Calculated properties

## ordered Ga0.2Al0.8P in Cm, monoclinic, C substituting for P (C_{P}) (site 3 of 5), 1 out of 15
GGA-PBEsol results
calculated max. energy gap near EF: 1.267 eV
calculated energy gap between occupied and unoccupied states: 0.000 eV

## SSeTe4Y4 in Imm2, orthorhombic, neutral vacant Y site (Va_{Y}) (next to 1 S and 2 Se), 30-atom simulation cell
r2SCAN+D3(BJ) results
calculated max. energy gap near EF: 0.500 eV
calculated energy gap between occupied and unoccupied states: 0.000 eV

## Mg2ZnO3 in P2/m, Li substituting for Zn, 1 in 8
r²SCAN results
calculated max. energy gap near EF: 3.746 eV
calculated energy gap between occupied and unoccupied states: 0.000 eV

## BaClNaO6Sr in F-43m, cubic, Li substituting for Na (Li_{Na}), 1 out of 4
PBE0@PBE results
remark: doubtful
calculated max. energy gap near EF: 3.644 eV

## ordered Si0.5Ge0.5 in P1, triclinic
HSE06@PBE results
calculated max. energy gap near EF: 1.067 eV
calculated energy gap between occupied and unoccupied states: 1.067 eV
lab value: Si0.5Ge0.5 (alloy, amorphous): optical gap 1.43 eV (film, hydrogenated a-Si,Ge:H, about 50 at.% Ge, magnetron sputtered, Tauc plot)

## Ga7Te10 in R32, rhombohedral, neutral vacant Ga site (Va_{Ga}) (site 3 of 3), 34-atom simulation cell
optB86b-vdW results
calculated max. energy gap near EF: 0.958 eV
calculated energy gap between occupied and unoccupied states: 0.000 eV

## Ge3N8Si2Sn in Pm, monoclinic, neutral vacant Ge site (Va_{Ge}) (site 2 of 3), 28-atom simulation cell
PW91 results
remark: doubtful: the moment doesn't fit the electron count, so bands are partly filled on this k-mesh
calculated max. energy gap near EF: 1.502 eV
calculated energy gap between occupied and unoccupied states: 0.000 eV

## Li2SiO3 in Cmc21
GGA-PBE results
calculated max. energy gap near EF: 5.401 eV
calculated energy gap between occupied and unoccupied states: 5.401 eV